Compound & Symmetry & Theory & Atomic volume [Å^3/atom] \\
\hline
Zn3AcN3 & P6_3/mmc, #194 & HSE06 & 14.0 \\
MnLiS2 & P4/mmm, #123 & r2SCAN & 15.6 \\